Calculated properties

With HSE, we obtain for F7Pm2Rb (Cmmm) (remark: 4f levels left out) a calculated smallest direct gap of 8.36 eV.